When Ti₄Mo₂Ge₅ (C2/c, No. 15) is calculated with BEEF-vdW, the density of states within about 0.4 eV of the Fermi level is 0.643 states/eV per atom.

We ran HSE on Y6VO12 (R-3) and found that its density of states within about 0.4 eV of the Fermi level is 0.179 states/eV per atom, its spin polarisation near the Fermi level is -90.15 % and its largest spin moment on one atom is 0.171 μB.

We ran r2SCAN+rVV10 on an iron dopant on a cobalt site in CaCo₂In₉ (P6/mmm, No. 191) (1 in 6) and found that its density of states within about 0.4 eV of the Fermi level is 0.313 states/eV per atom.

When NiAl₆ (R3̄, No. 148) is calculated with HSE, the density of states within about 0.4 eV of the Fermi level is 0.304 states/eV per atom.

When Hf₅Si₄ (P6₃/mcm, No. 193) is calculated with DFT-LDA, the density of states within about 0.4 eV of the Fermi level is 0.441 states/eV per atom.

When a neutral vacancy on the strontium sublattice (15-fold site) in Sr₃PtSn₃ (P1̄, No. 2) (28-atom cell) is calculated with r²SCAN, the density of states within about 0.4 eV of the Fermi level is 0.435 states/eV per atom.

When a neutral O interstitial in ZrPd14Au (P4/mmm) (32-atom cell) is calculated with HSE, the density of states within about 0.4 eV of the Fermi level is 0.750 states/eV per atom.

When Ca₄CdAg₃ (Im3̄m, No. 229) is calculated with MS-B86bl, the density of states within about 0.4 eV of the Fermi level is 0.679 states/eV per atom.

When a phosphorus dopant on a nitrogen site in CaLa₂SnN (P2/m, No. 10) (1 in 6) is calculated with r²SCAN, the density of states within about 0.4 eV of the Fermi level is 0.488 states/eV per atom.

When TiRh3 (Pm-3m) is calculated with DFT-LDA, the density of states within about 0.4 eV of the Fermi level is 0.868 states/eV per atom.

When MgCr5Te8 (F-43m) is calculated with TPSS, the density of states within about 0.4 eV of the Fermi level is 0.281 states/eV per atom, the spin polarisation near the Fermi level is 89.43 % and the largest spin moment on one atom is 3.726 μB.

We ran HSE on a hafnium dopant on an yttrium site in MgY₂Ni₉ (C2/m, No. 12) (1 in 6) and found that its density of states within about 0.4 eV of the Fermi level is 0.308 states/eV per atom, its spin polarisation near the Fermi level is 23.25 %, its net spin moment of the cell is 18.07 μB and its largest spin moment on one atom is 0.993 μB.

When Fe₃ZnSb₈ (P2/m, No. 10) is calculated with r²SCAN, the density of states within about 0.4 eV of the Fermi level is 0.463 states/eV per atom, the spin polarisation near the Fermi level is -29.53 % and the largest spin moment on one atom is 1.648 μB.

When a neutral phosphorus antisite on the titanium site in TiIrP (Pnma, No. 62) (24-atom cell) is calculated with HSEsol, the density of states within about 0.4 eV of the Fermi level is 0.236 states/eV per atom.

We ran rev-vdW-DF2 on Au5Ag6Cu (Immm) and found that its density of states within about 0.4 eV of the Fermi level is 0.268 states/eV per atom.

We ran MS1 on Ca₄Ag₃Ge (R3̄m, No. 166) and found that its density of states within about 0.4 eV of the Fermi level is 0.418 states/eV per atom.

When As (arsenic) (Imma, No. 74) is calculated with revTPSS, the density of states within about 0.4 eV of the Fermi level is 0.111 states/eV per atom.

When Zr₅AgIn₃ (P6₃/mcm, No. 193) is calculated with BLYP, the density of states within about 0.4 eV of the Fermi level is 0.950 states/eV per atom.

When VZn₃Ga₃ (R3̄m, No. 166) is calculated with r²SCAN, the density of states within about 0.4 eV of the Fermi level is 0.268 states/eV per atom, the shear modulus (Hill average) is 64.00 GPa, the Young's modulus (Hill average) is 159.6 GPa, the elastic constant C11 is 216.6 GPa, the elastic constant C12 is 68.85 GPa and the elastic constant C13 is 48.98 GPa.

When a gallium dopant on a silicon site in Co₂AlSi (Fm3̄m, No. 225) (1 in 8) is calculated with GGA-PBEsol, the density of states within about 0.4 eV of the Fermi level is 0.488 states/eV per atom, the spin polarisation near the Fermi level is 21.76 %, the net spin moment of the cell is 8.193 μB and the largest spin moment on one atom is 0.567 μB.

When a neutral Pt vacancy (site 1 of 5) in TaNbPt14 (P4/mmm) (32-atom cell) is calculated with r²SCAN, the density of states within about 0.4 eV of the Fermi level is 0.838 states/eV per atom.

When a cobalt dopant on a ruthenium site in Ru₂Al₃ (I4/mmm, No. 139) (1 in 10) is calculated with HSEsol, the density of states within about 0.4 eV of the Fermi level is 0.184 states/eV per atom.

When a neutral vacancy on the niobium sublattice (site 1 of 2) in Nb₅MoSn₂ (P4̄m2, No. 115) (32-atom cell) is calculated with GGA-PBEsol, the density of states within about 0.4 eV of the Fermi level is 0.936 states/eV per atom.

We ran BEEF-vdW on the neutral rubidium self-interstitial in RbCuF₃ (rubidium copper trifluoride) (P4/mbm, No. 127) (30-atom cell) and found that its density of states within about 0.4 eV of the Fermi level is 0.315 states/eV per atom.